First-principles data

## BiInSb2Te6, sheet
LDA results
remark: doubtful
electron affinity (EA): 5.1 eV

## monoclinic ordered PtSe1.5Te0.5 (Pm), 2D form, N = 2 layers
HSE06+D3(BJ) results
remark: doubtful: this k-mesh is coarse for a metal
electron affinity (EA): 4.1 eV

## trigonal TiP2O6F2 (P-3), 2D form, layer number N = 1
rVV10 results
electron affinity (EA): 5.4 eV

## LaBiO2Se (P21/m), (010) surface, 6.1 Å film
PBEsol results
electron affinity (EA): 2.4 eV

## (110) orthorhombic ordered Cd0.5Zn0.5S surface (Pmc2_1), film thickness 6.8 Å
HISS results
electron affinity (EA): 3.5 eV

## (11-20) rhombohedral ordered Ba2Si0.5Ge0.5 surface (R-3m), film thickness 11.1 Å
r2SCAN results
electron affinity (EA): 2.2 eV

## GeRhTe3, 2D form
HSE06 results
electron affinity (EA): 4.1 eV

## AlNbO4 (P21212), (010) surface, 4.9 Å film
HSE06 results
electron affinity (EA): 3.4 eV

## (010) monoclinic Ga3P2As surface (Cc), film thickness 11.7 Å
HISS results
electron affinity (EA): 3.9 eV

## (010) monoclinic FrCuAs surface (C2/m), film thickness 8.3 Å
PBEsol results
electron affinity (EA): 3.8 eV

## (110) tetragonal YScN2 surface (I4_1/amd), film thickness 16.6 Å
HSEsol results
electron affinity (EA): 2.3 eV

## (100) orthorhombic YSc2N3 surface (Cmcm), film thickness 11.4 Å
r2SCAN results
electron affinity (EA): 2.3 eV